Simulation summary

[r²SCAN+rVV10] Ge(100)-(2×1) fully covered by OH–Ge–Ge–H dimers, all oriented the same way within the row, etch step (*Ge)2(*GeH)Ge(OH) + HBr(g) → (*Ge)2GeBr(OH) + *GeH2 (HBr breaking the Ge-Ge dimer bond), Ge site (starting bonds O 1.80, Ge 2.44, Ge 2.45, Ge 2.51 Å) whose 2.51 Å bond is broken, cell area 1.28 nm² (remark: a proton is already shared or passed in the adsorbed state): zero-point correction to the activation barrier (from the adsorbed state) = -0.17 eV, zero-point correction to the adsorption energy before reaction = 0.15 eV
[r²SCAN+rVV10] hydroxylated α-cristobalite SiO2(101) (single silanols, 4.9 OH/nm²), band of the Hf-O stretch of OH bonded to Hf (mixed with the motion of the slab's own bonds; the highest in wavenumber of 3 such; one mode per cell) at the reacting site before the step Hf-O-H* + InMe3 → Hf-O-InMe2* + CH4 (earlier: HfCl4 binds at O-H and loses Cl as HCl, then H2O replaces the grafted group's Cl with OH, releasing HCl (three times)), cell area 1.6 nm²: mean length of the stretching bonds = 1.916 Å, Cartesian force constant between the bond's two atoms (along the bond) = 25.1 eV/Å²
[ωB97M-V/SMD//B3LYP-D4] second transition state in the aqueous cleavage of the In-O bond of In(OH)2(H2O)-OZn(OH)(H2O)2 (a cluster model of an oxide of In, Ga, Zn or Sn, such as IGZO or ITO) by F⁻, 3 further explicit waters, etchant at 1 mol/L, a path on which the metal first binds the new group; at this point: 2 H transfers: In-O Wiberg bond order (bond to the leaving group) = 0.23, intrinsic atomic orbital charge on the central In = 1.57 e, intrinsic atomic orbital charge on the leaving O = -0.85 e
[detailed balance with unit sticking on r²SCAN+rVV10//rev-vdW-DF2] Al(CH3CH(CH2)CH3)2(hfac) adsorbed on Al/Cu-terminated θ-CuAl2(101), hfac: hexafluoroacetylacetonate (remark: the same calculation in rev-vdW-DF2 missed its lab check on binding energies; the surface itself rearranges): log10 of the desorption rate constant in s⁻¹ (200 °C) = -2.1, log10 of the desorption rate constant in s⁻¹ (300 °C) = 1.8, log10 of the desorption rate constant in s⁻¹ (400 °C) = 4.5